DFT results

Q: What does r²SCAN+rVV10 give for K2Ba(OH)2S·6H2O (P4mm, No. 99)?
A: The net magnetic moment μ is 0.00 μB per atom.

Q: What does PBEsol give for TmAg4Zn intermetallic (Cmc2_1, No. 36)?
A: The density is 10.38 g/cm³ and the electronic DOS g(E_F) is 0.46 per eV per atom.

Task: estimate the r²SCAN+rVV10 result for the potassium bismuth bromide K3BiBr6 (R3, No. 146).
Answer: density 3.55 g/cm³, E_hull (compound itself excluded from the hull) 37 meV/atom and cohesive energy 2.94 eV/atom

Task: estimate the r2SCAN result for Ca3ZnAlAs4 (C2).
Answer: calculated bandgap energy 0.00 eV

Q: What does r²SCAN+U give for the lithium iron fluoride LiFeF4 (I4_1md, No. 109)?
A: The maximum altermagnetic spin splitting is 0.27 eV and the average altermagnetic spin splitting is 0.057 eV.

Task: estimate the r2SCAN result for BCa2ClN2 (R-3m, No. 166).
Answer: net magnetic moment μ 0.00 μB per atom

Task: estimate the DD-r²SCANH with spin-orbit coupling result for the magnesium zinc nitride Mg2ZnN2 (C2/c, No. 15).
Answer: offset of the lowest direct gap above the band gap computed with DD-r²SCANH 0.02 eV

Q: What does r²SCAN+rVV10 give for the cadmium gallium aluminum telluride CdGaAlTe4 (Pc, No. 7)?
A: The net magnetic moment μ is 0.00 μB per atom.